Computed values

Within DFT (r2SCAN), Zr2N [P-3m1] (remark: the magnetic order is undecided) is found to have a maximum local magnetic moment of 0.08 μB, a μ_0M_s of 0.13 T and a magnitude of the spin polarization at the Fermi level of 41 %.

Co2H [P-3m1] was studied in DFT (r2SCAN), where its maximum local magnetic moment equals 1.72 μB, its μ_0M_s equals 1.69 T, its magnitude of the spin polarization at the Fermi level equals 64 % and its energy advantage of parallel spin alignment over the best alternative arrangement equals 94 meV per magnetic atom.

Ir2Ni2Rh [C2/m, no. 12] was studied in DFT (r2SCAN), where its maximum local magnetic moment equals 0.63 μB, its μ_0M_s equals 0.25 T, its magnitude of the spin polarization at the Fermi level equals 4 % and its energy advantage of parallel spin alignment over the best alternative arrangement equals 10 meV per magnetic atom.

Mn2O21Pb7Si6 [R3c, no. 161] was studied in DFT (r2SCAN), where its maximum local magnetic moment equals 4.31 μB, its μ_0M_s equals 0.00 T and its energy advantage of parallel spin alignment over the best alternative arrangement equals -3 meV per magnetic atom.